DFT results

HSE06 at r2SCAN's lattice run on monoclinic HfO2 [P21/c], Ta on Hf's site next to interstitial H, charge -1, C1 symmetry finished: bond length H-Ta (at the defect) = 1.796 Å